Within PET-OMat-S (machine-learned potential), Al5Cd (space group Pmma, no. 51) is found to have an enthalpy of formation of 0.12 eV per atom.